Calculated properties

titanium carbide (Fm-3m, No. 225), Li in solid solution, chemical potentials bounded by the elemental phases or spontaneous vacancy formation, competing compounds not considered
functional: RPBE on r²SCAN geometries
remark: the same calculation in r2SCAN missed its lab check; this route is in doubt
Q (V_Ti mechanism, equilibrium, Ti-rich, from the most stable site): 7.68 eV
activation energy for Ti-vacancy-mediated diffusion at equilibrium under C-rich conditions, referenced to the most stable site: 6.89 eV